Calculated properties

Within r2SCAN+U, rhombohedral Sr<sub>2</sub>ScWO<sub>6</sub> (strontium scandium tungsten oxide) [R-3] is found to have a magnetic moment of 0.00 μ_B/atom.
Within r2SCAN meta-GGA, Ho6Cu2In [Immm] (remark: 4f moments left out) is found to have a magnetic moment of 0.00 μ_B/atom.
Within r2SCAN meta-GGA, hexagonal BaAuAs (barium gold arsenide) [P6<sub>3</sub>/mmc] is found to have a magnetic moment of 0.00 μ_B/atom.
cubic BZO was studied in r2SCAN+rVV10, where its magnetic moment equals 0.00 μ_B/atom.
orthorhombic Au2 Ge1 Se4 Sr1 [I222] was studied in r2SCAN+rVV10, where its magnetic moment equals 0.00 μ_B/atom.
tetragonal YMnB (yttrium manganese boride) [P4/nmm] was studied in r2SCAN meta-GGA (remark: the magnetic order is undecided), where its magnetic moment equals 0.69 μ_B/atom.
Within r2SCAN meta-GGA, tetragonal Hf<sub>2</sub>TiO<sub>6</sub> (hafnium titanium oxide) [P4<sub>2</sub>/mnm] is found to have a magnetic moment of 0.00 μ_B/atom.
Within r2SCAN meta-GGA, MnP-type molybdenum monoarsenide [Pnma] is found to have a magnetic moment of 0.00 μ_B/atom.